Computed values

AlBN$_{2}$ [#115], (110) biaxial strain, ε = +2% by DFT-PBE (remark: doubtful) → mean electron mass 0.43 electron masses
Sn2HfTiO6 [Amm2] by LAK (remark: doubtful) → mean electron mass 1.39 electron masses
CsRbGe$_{2}$Br$_{6}$ [#6] by DFT (LDA) → mean electron mass 0.53 electron masses
InGaAl2N4 [P3m1], +1% biaxial strain in the (11-20) plane by DFT-PBE → mean electron mass 0.22 electron masses
Na$_{2}$Si$_{2}$Se$_{5}$ [#63] by DFT-PBEsol → mean electron mass 0.26 electron masses
CHfSiO$_{6}$ [#1], (100) biaxial strain, ε = +2% by SCAN → mean electron mass 1.98 electron masses
Y2Ga3N5 [I4/mmm] by DFT-PBEsol → mean electron mass 0.22 electron masses
InAl$_{2}$N$_{3}$ [#36], (001) biaxial strain, ε = +2% by DFT (r2SCAN) → mean electron mass 0.27 electron masses